According to ωB97X-D3(BJ), the reactant complex (RC) for the abstraction Ta(CH<sub>3</sub>O)<sub>5</sub>(g) + NH<sub>2</sub>(g) → Ta(CH<sub>3</sub>O)<sub>4</sub>(HCHO)(g) + NH<sub>3</sub>(g) (doublet) has an entropy relative to the separated reactants at 298 K and 1 bar of -146.6 J/(mol K), a Ta···N separation in the additional bonding contact between the reactants of 2.27 Å, an order of the additional tantalum-nitrogen bond between the two reacting species from Mayer analysis of 0.46, an O···N separation in the additional bonding contact between the reactants of 2.34 Å, an order of the additional oxygen-nitrogen bond between the two reacting species from Mayer analysis of 0.20 and a total Hirshfeld charge of the reactant 1 fragment of -0.11 e.
According to ωB97X-D3(BJ), the reactant complex of the gas-phase protolysis WO2Cl2 + CH3SH → WO2(CH3S)Cl + HCl (singlet) has an entropy relative to the separated reactants at 298 K and 1 bar of -161.8 J/(mol K) and a total Hirshfeld charge of the reactant 1 fragment of -0.33 e.
At the ωB97X-D3(BJ) level, an intermediate of the gas-phase ligand exchange Ti(CH3)Cl3 + AlI3 → Ti(CH3)Cl2I + AlClI2 (singlet, with both the old and the new bonds) shows an entropy relative to the separated reactants at 298 K and 1 bar of -171.3 J/(mol K) and a total Hirshfeld charge of the reactant 1 fragment of 0.01 e.
At the ωB97X-D3(BJ) level, the product complex of the gas-phase ligand exchange Pt(CH3)2(cod) + AlI3 → Pt(CH3)(cod)I + Al(CH3)I2 (singlet; cod: 1,5-cyclooctadiene) shows an entropy relative to the separated reactants at 298 K and 1 bar of -181.3 J/(mol K), a Pt···I separation in the additional bonding contact between the reactants of 2.79 Å, an order of the additional platinum-iodine bond between the two reacting species from Mayer analysis of 0.46 and a total Hirshfeld charge of the reactant 1 fragment of 0.12 e.
At the ωB97X-D3(BJ) level, the reactant complex of the gas-phase reaction Ta(N(CH3)2)5 + SiH3OH → Ta(N(CH3)2)4(OSiH3) + HN(CH3)2 (singlet; second reactant: a molecular model of a lone silanol, in its smallest model; surface modeled: silica) shows an entropy relative to the separated reactants at 298 K and 1 bar of -174.8 J/(mol K) and a total Hirshfeld charge of the reactant 1 fragment of -0.15 e.
According to ωB97X-D3(BJ), the reactant complex (RC) of the protolysis Nb(CH<sub>3</sub>O)<sub>2</sub>Cl<sub>3</sub>(g) + CH<sub>3</sub>OH(g) → Nb(CH<sub>3</sub>O)<sub>3</sub>Cl<sub>2</sub>(g) + HCl(g) (singlet) has an entropy relative to the separated reactants at 298 K and 1 bar of -155.5 J/(mol K) and a total Hirshfeld charge of the reactant 1 fragment of -0.16 e.
According to ωB97X-D3(BJ), the reactant complex of the gas-phase oxidative addition Ir(C2H4)(acac) + HI → IrH(C2H4)(acac)I (singlet; acac: acetylacetonate) has an entropy relative to the separated reactants at 298 K and 1 bar of -143.5 J/(mol K) and a total Hirshfeld charge of the reactant 1 fragment of -0.24 e.
According to ωB97X-D3(BJ), the reactant complex of the gas-phase silylation ScCl3 + Si2Cl6 → Sc(SiCl3)Cl2 + SiCl4 (singlet) has an entropy relative to the separated reactants at 298 K and 1 bar of -160.2 J/(mol K), a Sc···Cl separation in the additional bonding contact between the reactants of 2.59 Å, an order of the additional scandium-chlorine bond between the two reacting species from Mayer analysis of 0.38 and a total Hirshfeld charge of the reactant 1 fragment of -0.29 e.